Simulation summary

Experimentally, unstrained TiO2 (anatase, I41/amd) has an electron mass of 1 m_e (approximate). Within r²SCAN, anatase (TiO2) ((001) plane strained biaxially by +1%) is found to have an average electron effective mass of 0.62 m0.
YRu3B2 (#191) was studied in vdW-DF-cx, where its electronic density of states near the Fermi level (within about 0.4 eV) equals 0.677 states/eV per atom.
Experimentally, InP (F-43m) has an electron mass of 0.077 m_e (conductivity). zinc-blende InP (F-43m) was studied in PBEsol+D3(BJ), where its average electron effective mass equals 0.06 m0.
Within GGA-PBEsol, C15 ZrZn2 (Fd-3m) (-1% uniaxial strain along [001]) is found to have an electronic density of states near the Fermi level (within about 0.2 eV) of 1.227 states/eV per atom, an isotropically averaged Drude plasma energy of 3.937 eV, a ħω_p,ab of 3.955 eV, a c-axis unscreened plasma energy of 3.900 eV, an orientation-averaged ρλ product of 9.652 10⁻¹⁶ Ω m² and a ρλ perpendicular to the c-axis of 9.512 10⁻¹⁶ Ω m².